First-principles data

* initially bare amorphous InGaZnO4, with O replaced by 2 Cl at 0.9 per nm², recoil ejection of ZnCl from the surface, collective outward surface-normal recoil of 12.04 eV on ZnCl with its co-shared ligands, 2 Zn-O, 1 Zn-Cl and 1 Cl-Zn substrate bonds, Zn 1.37 Å below the highest atom, 1.16 nm² cell, 0 K, one trajectory: r2SCAN molecular dynamics (remark: a learned potential made the glass) rise of the ZnCl (at 10.55 fs) 0.500 Å, rise of the ZnCl (at 22.09 fs) 1.02 Å, rise of the ZnCl (at 34.09 fs) 1.54 Å, rise of the ZnCl (at 47.01 fs) 2.05 Å, rise of the ZnCl (at 61.13 fs) 2.56 Å, rise of the ZnCl (at 75.32 fs) 3.03 Å